Calculated properties

| compound | space group | system | functional | remark | result |
|---|---|---|---|---|---|
| K2MgCl4 | I4/mmm | - | r²SCAN+rVV10 | - | formation energy -2.28 eV atom⁻¹ |
| Ca2Ni6In | I41/amd | (001) surface | r²SCAN | - | γ_surf 1.22 J/m^2 |
| (0001) layered LiCoO₂ surface | No. 166 | spin-restricted | r²SCAN | - | γ_surf 1.24 J/m^2 |
| Mg2Pt | I4/mcm | - | r²SCAN | - | atomic volume 18.6 Å^3/atom |
| rhombohedral Tl₂CuRhCl₆ | No. 146 | element: Cu, temperature: 600, vacancies: 0 | PET-MAD corrected by r²SCAN+rVV10, by classical dynamics | - | base-10 logarithm of the tracer self-diffusion coefficient of copper at 600 K with no defects introduced (value or upper bound) -4.90 log₁₀ of cm²/s; log10 partial ionic conductivity of copper at 600 K with no defects introduced (DFT-corrected force-field MD, value or upper bound) -0.73 S/cm; Cu diffusion activation energy E_a (pristine crystal, MD with a DFT-corrected MLIP) 0.17 eV |
| magnesium-doped CuAlO₂ with a dopant concentration of 10^20.1 cm⁻³, annealed at 500 °C after growth at 500 °C, an anion share of 1, a copper share of 0.5 and a hydrogen partial pressure of 10^−2 bar | - | - | VASP (PBEsol) | hydrogen from H2 or its compound with the anion, whichever gives it the lower chemical potential; an upper limit | compensating charge density (log10 of the value in cm⁻³) 12 |
| Y₃Si₅ contact to 3 × 10²⁰ cm⁻³ doped Si | - | - | Our DFT code (r²SCAN) | - | electron barrier height 0.0840 eV; depth of the Fermi level E_F inside the slab's energy bands 0.00 eV; log₁₀ ρ_c (n-type) -9.34 Ω cm²; log₁₀ ρ_c (p-type) -8.22 Ω cm² |
| (101) orthorhombic AcPd₂Al surface | No. 62 | - | r²SCAN | - | γ_surf 0.94 J/m^2 |
| tetragonal ScTiCu₄ | No. 123 | hydrogen in an interstitial position | r²SCAN | - | interstitial hydrogen binding energy 0.38 eV; excess volume of the cell with one added H atom over the pristine cell 0.7 Å3; H-induced change in net cell magnetic moment (one atom added) 0.00 μB |
| tetragonal ThNi₂Ge₂ | No. 139 | - | r²SCAN | - | net magnetization 0.00 μ_B/atom |
| rhombohedral MgSO₄ | No. 167 | - | DD-r²SCANH | - | calculated electronic band gap 10.35 eV |
| Li2CaGeO4 | I-42m | - | r²SCAN | - | net magnetization 0.00 μ_B/atom |